Calculated properties

## Ba3La2UAs6 (C2/m)
r²SCAN+rVV10 results
Bader partial charge averaged over Ba sites: 1.31 e
Bader partial charge averaged over La sites: 1.68 e
Bader partial charge averaged over U sites: 1.75 e
Bader partial charge averaged over As sites: -1.51 e

## Ag2Au6Sn (C2/m)
r²SCAN results
Bader partial charge averaged over Ag sites: 0.26 e
Bader partial charge averaged over Au sites: -0.23 e
Bader partial charge averaged over Sn sites: 0.87 e

## Sr5Ca4 (I4/mmm)
r²SCAN results
Bader partial charge averaged over Sr sites: 0.57 e
Bader partial charge averaged over Ca sites: -0.72 e

## Cu2ZnMnS4 (I-42m)
r²SCAN results
Bader partial charge averaged over Cu sites: 0.65 e
Bader partial charge averaged over Zn sites: 0.95 e
Bader partial charge averaged over Mn sites: 1.24 e
Bader partial charge averaged over S sites: -0.87 e

## SrCuF4 (I4_1/a)
r²SCAN+U results
Bader partial charge averaged over Sr sites: 1.73 e
Bader partial charge averaged over Cu sites: 1.41 e
Bader partial charge averaged over F sites: -0.79 e

## HfZr5 (Cmmm)
r²SCAN results
Bader partial charge averaged over Hf sites: -0.62 e
Bader partial charge averaged over Zr sites: 0.13 e

## C28H16Cu2FeN12 (P-1)
r²SCAN+rVV10 results
Bader partial charge averaged over Fe sites: 1.41 e
Bader partial charge averaged over Cu sites: 0.67 e
Bader partial charge averaged over C sites: 0.41 e
Bader partial charge averaged over N sites: -1.34 e
Bader partial charge averaged over H sites: 0.12 e

## LaZn2Sn2 (I4/mmm)
r²SCAN results
Bader partial charge averaged over La sites: 1.44 e
Bader partial charge averaged over Zn sites: 0.00 e
Bader partial charge averaged over Sn sites: -0.71 e

## Co2Rh2Pt (C2/m)
r²SCAN results
Bader partial charge averaged over Co sites: 0.45 e
Bader partial charge averaged over Rh sites: -0.16 e
Bader partial charge averaged over Pt sites: -0.58 e

## Bi2VSe4 (C2/m)
r²SCAN+rVV10 results
Bader partial charge averaged over Bi sites: 1.14 e
Bader partial charge averaged over V sites: 1.22 e
Bader partial charge averaged over Se sites: -0.87 e

## Sr14Sn3As12 (R3)
r²SCAN+rVV10 results
Bader partial charge averaged over Sr sites: 1.40 e
Bader partial charge averaged over Sn sites: 0.34 e
Bader partial charge averaged over As sites: -1.72 e

## V2RuRh (Amm2)
r²SCAN results
Bader partial charge averaged over V sites: 1.06 e
Bader partial charge averaged over Ru sites: -0.98 e
Bader partial charge averaged over Rh sites: -1.14 e

## Y3Cu11Si4 (P6_3/mmc)
r²SCAN results
Bader partial charge averaged over Y sites: 1.61 e
Bader partial charge averaged over Cu sites: -0.28 e
Bader partial charge averaged over Si sites: -0.44 e

## HfNb2Te4Se2 (P3m1)
r²SCAN+rVV10 results
Bader partial charge averaged over Hf sites: 1.99 e
Bader partial charge averaged over Nb sites: 1.21 e
Bader partial charge averaged over Te sites: -0.60 e
Bader partial charge averaged over Se sites: -1.02 e

## C8H11NO7 (P-1)
r²SCAN+rVV10 results
Bader partial charge averaged over C sites: 0.56 e
Bader partial charge averaged over H sites: 0.49 e
Bader partial charge averaged over O sites: -1.24 e
Bader partial charge averaged over N sites: -1.20 e

## Ti6MoAl5 (Cmmm)
r²SCAN results
Bader partial charge averaged over Ti sites: 0.89 e
Bader partial charge averaged over Mo sites: -1.34 e
Bader partial charge averaged over Al sites: -0.80 e